Calculated properties

G₀W₀@r2SCAN run on thoreaulite (O6SnTa2), gap: G0W0, wavelength: 589, thickness: 500 finished: calculated band gap by G0W0 to which the spectrum is moved = 3.71 eV
G₀W₀@r2SCAN run on As2Ba2Zn [Ibam], gap: G0W0, wavelength: 589, thickness: 500 finished: calculated band gap by G0W0 to which the spectrum is moved = 1.40 eV
G₀W₀@r2SCAN run on AsBaFZn [P4/nmm], gap: G0W0, wavelength: 808, thickness: 500 finished: calculated band gap by G0W0 to which the spectrum is moved = 1.32 eV
G₀W₀@r2SCAN run on Br2Mg2NaP [P-3m1], gap: G0W0, wavelength: 589, thickness: 500 finished: calculated band gap by G0W0 to which the spectrum is moved = 4.04 eV